Calculated properties

r²SCAN+rVV10 run on Sr5Bi2Te2 in P2_1 finished: shear modulus = 21 GPa, Young's modulus = 52 GPa
r²SCAN+rVV10 run on Mg3ZnO4 in P6_3/mmc finished: shear modulus = 60 GPa, Young's modulus = 157 GPa
DFT (r2SCAN) run on Li3Pd2H3 in I4/mmm finished: shear modulus = 30 GPa, Young's modulus = 76 GPa
DFT (r2SCAN) run on YMo15C8 in P1 finished: shear modulus = 141 GPa, Young's modulus = 362 GPa
r²SCAN+rVV10 run on Sc2Te3 in R-3m finished: shear modulus = 20 GPa, Young's modulus = 48 GPa
DFT (r2SCAN) run on TcGe2 in C2/m finished: shear modulus = 79 GPa, Young's modulus = 203 GPa
r²SCAN+rVV10 run on Ba3BiO5 in C2/m finished: shear modulus = 28 GPa, Young's modulus = 75 GPa
DFT (r2SCAN) run on Cs3BiS3 in P2_13 finished: shear modulus = 6 GPa, Young's modulus = 15 GPa